Computed values

Experimentally, unstrained GaAs (F-43m) has a density of 5.32 g/cm³ (semi-insulating). According to DFT (PBEsol), the gallium arsenide GaAs (+1.2% uniaxial strain parallel to [110]) has a density of 5.255 g/cm³, a mean distance to the nearest neighbour of 2.453 Å, a shortest distance from As to its first shell of neighbours of 2.453 Å, a longest distance from As to its first shell of neighbours of 2.462 Å and a mean transverse strain of -0.296 %.
According to DFT (PBEsol), ordered YSb0.25P0.75 (space group Pm-3m) has a density of 4.988 g/cm³, a mean distance to the nearest neighbour of 2.874 Å, a lattice constant a of 5.747 Å, a mean distance from Sb to its 6 nearest neighbours of 2.874 Å and a mean distance from P to its 6 nearest neighbours of 2.874 Å.
In experiments on V2C (P-3m1), the density is 5.75 g/cm³ (Mo2C type, x-ray) and a = 2.9, c = 4.587 Å (Mo2C type). At the DFT (PBEsol) level, the vanadium carbide V2C (space group P-3m1) shows a density of 5.964 g/cm³, a mean distance to the nearest neighbour of 2.004 Å, a lattice constant a of 2.859 Å, a lattice constant c of 4.479 Å and a mean distance from the V site to its 3 nearest neighbours of 2.004 Å.
According to DFT (PBEsol), ordered Ba0.25Ca0.75S (space group Pm-3m) has a density of 3.172 g/cm³, a mean distance to the nearest neighbour of 2.933 Å, a lattice constant a of 5.867 Å, a mean distance from Ca to its 6 nearest neighbours of 2.933 Å and a mean distance from Ba to its 6 nearest neighbours of 2.933 Å.